First-principles data

compound & space group & case & functional & remark & result \\
\hline
hexagonal InGaO$_{3}$ & - & fluorine atom occupying an oxygen lattice site, Wyckoff 4f, x = 1/3, y = 2/3, z = 0.09 & r2SCAN with HSE06 band edges & - & (0/+1) charge transition level above the VBM 3.25 eV; (0/+1) charge transition level below the CBM 0.02 eV \\
Mg$_{4}$CdS$_{5}$ & I$\bar{4}$m2, #119 & magnesium vacancy, Wyckoff 4e, x = 0, y = 0, z = 0.4 & r2SCAN with HSE06 band edges & further charges may be stable & (+2/+4) charge transition level above the VBM 0.11 eV; (+2/+4) charge transition level below the CBM 3.63 eV; (-2/-1) charge transition level above the VBM 2.13 eV; (-2/-1) charge transition level below the CBM 1.61 eV \\
YAgW$_{2}$O$_{8}$ & C2/m, #12 & (1 1 $\bar{1}$) face, terminated by half a plane of O over half a plane of O and Ag, from the bulk band edges & r²SCAN & - & valence band maximum below the vacuum level 7.74 eV \\
BaSr$_{2}$V$_{2}$O$_{8}$ & R$\bar{3}$m, #166 & (0001) face, terminated by Sr over 3 O, from the bulk band edges & HSE & - & EA 0.48 eV \\
RbBF$_{4}$ & Pnma, #62 & (1 0 0) face, terminated by Rb over F & r²SCAN & - & out-of-plane displacement of outer rubidium atoms (positive away from the slab centre) -0.25 Å \\
RbAg3S2 & C2/m & interstitial H, in the growth that favours it most & r2SCAN with HSE06 band edges & further charges may be stable & formation energy ΔE$_{f}$ with the Fermi level at the center of the bandgap 1.04 eV \\
Ca$_{4}$Al$_{2}$Si$_{2}$O$_{11}$ & C2, #5 & aluminum vacancy & r2SCAN with HSE06 band edges & further charges may be stable & 300 K emission peak width (FWHM) for capture of a CBM electron by the -2 charge state 0.77 eV \\
BaSF & C2/m & - & r²SCAN & - & heat of formation -2.94 eV per atom \\
wurtzite ZnO & P63mc & Ga on Zn's site next to interstitial H & PBE0 & - & complex binding energy ($\mathrm{Ga_{Zn}}^{+1}$ + $\mathrm{H_{i}}^{+1}$ -> ($\mathrm{Ga_{Zn}}$-$\mathrm{H_{i}}$)$^{+2}$, > 0 is attractive) -0.53 eV \\
Cd$_{4}$SeS$_{3}$ & Pmn2$_{1}$, #31 & selenium vacancy & HSE & further charges may be stable & (0/+2) charge transition level above the VBM 1.35 eV; (0/+2) charge transition level below the CBM 0.69 eV \\
ZnSiAsP & Cc, #9 & arsenic vacancy & r2SCAN with HSE06 band edges & - & 300 K emission peak width (FWHM) for capture of a CBM electron by the +1 charge state 0.26 eV \\
CuZn$_{2}$GaS$_{4}$ & I$\bar{4}$2m, #121 & fluorine atom occupying a sulfur lattice site, growth conditions giving the lowest defect formation energy & r2SCAN with HSE06 band edges & - & formation energy E$_{f}$ of the defect with charge +1 for a Fermi level at the top of the valence band 0.26 eV; formation energy E$_{f}$ of the defect with charge 0 for a Fermi level at the top of the valence band 2.17 eV; formation energy E$_{f}$ of the defect with charge -1 for a Fermi level at the top of the valence band 3.71 eV \\
BaMg$_{4}$Zn & Pmma, #51 & (1 0 0) face, terminated by half a plane of Mg over Mg and BaMgZn & r²SCAN & - & mean tensile surface stress (τ$_{11}$ + τ$_{22}$)/2 0.1 N/m \\
DyCrO$_{4}$ zircon & - & - & r²SCAN & - & heat of formation -2.86 eV per atom \\
CeCu2Ge2 & I4/mmm & (101) surface, ending in half a plane of Ce over Cu & r²SCAN & - & local moment on the cerium atoms nearest the surface 1.06 μB \\
Ni$_2$WC$_8$N$_8$ & I4/mcm & (101) slab, C-terminated, with C (out of CN), N (out of CN) and N beneath, from the bulk band edges & r²SCAN & - & valence band maximum below the vacuum level 5.10 eV \\